Q: What does DFT (PBEsol) give for orthorhombic ordered Si0.5Sn0.5 (space group Imm2, No. 44)?
A: The modulus of rigidity (Hill average) is 27.65 GPa, the Hill Young's modulus EH is 71.33 GPa, the Poisson's ratio (Hill) is 0.290, the Vickers hardness (empirical model) is 4.175 GPa, the isotropic aggregate VP is 4.657 km/s and the speed of sound (shear waves, polycrystal) is 2.533 km/s.

Task: estimate the DFT (PBEsol) result for cubic perovskite CsCaBr3 (space group Pm-3m).
Answer: modulus of rigidity (Hill average) 11.94 GPa, Hill Young's modulus EH 30.43 GPa, single-crystal elastic constant C11 50.31 GPa, single-crystal elastic constant C12 8.52 GPa and single-crystal elastic constant C44 8.07 GPa